Simulation summary

## amorphous SiO2 surface bearing 1.4 free OH groups per square nanometer, etch step (*O)2Si(OH)2 + H2O(g) + H2O(g) → (*O)Si(OH)3 + *OH + H2O(g) (H2O breaking the Si-O back bond, with a second H2O as the proton's relay; once the site has reacted with 1 H2O), Si site with initial Si-O bond lengths of 1.61, 1.63, 1.63 and 1.64 Å, cleavage of the 1.61 Å bond, 1.45 nm² surface cell
transition-state theory on r2SCAN+rVV10 results
remark: this method missed its lab check on barriers; a higher saddle may lie on the way; one patch of a glass that a learned potential made; one site of one small amorphous model; the barrier may be largely the molecule's release from another site; the saddle may be that of another motion; the surface is metastable, as it has a lower form
log10 of the forward rate constant (s⁻¹) at 25 °C, starting from the adsorbed reactant: -28.6
log10 of the forward rate constant (s⁻¹) at 250 °C, starting from the adsorbed reactant: -10.6
log10 of the forward rate constant (s⁻¹) at 600 °C, starting from the adsorbed reactant: -1.0